First-principles data

According to DD-r2SCANH, LiCaMgAlS4 in Pc has a computed band gap Eg of 5.88 eV.
According to r2SCANh, 2H-SiC in P63mc has a computed band gap Eg of 3.23 eV. Measurements on SiC (P63mc) find a band gap of 3.3 eV (2H, 298 K, indirect, approximate).